SnAsSe3, nanosheet, bilayer, 0° twist, Se over deeper-lying Se by BEEF-vdW -> vacuum work function 5.5 eV
GdTi2Ir2 (I4/mmm) by PBEsol -> total magnetic moment per atom 1.5 Bohr magnetons per atom
Cs2TeSeS4 (P1, no. 1) by r2SCAN -> bulk modulus B0 15 GPa
Ca2Pd2Ga (Fdd2, no. 43) by r2SCAN -> average volume per atom 22 Å3/atom